{"formula": "GeMgNa2Te4", "sg": "I-42m, No. 121", "xc": "GIPAW in r2SCAN-L, on the structure from r2SCAN", "²⁵Mg NMR shift [ppm]": 41.3}